First-principles data

1. LiBTe2 [I-42d]: r2SCAN meta-GGA calculated band gap 1.6 eV
2. AlY2TeSeBr3Cl2 [C2/c]: r2SCAN meta-GGA calculated band gap 3.0 eV
3. TlLaTeSe [F-43m]: HSE06 hybrid DFT calculated band gap 1.9 eV
4. LLF (LiLuF4) [I41/amd]: HSE06 hybrid DFT calculated band gap 9.8 eV [measured: LiLuF4 (scheelite, I41/a): band gap 10.4 eV (single crystal)]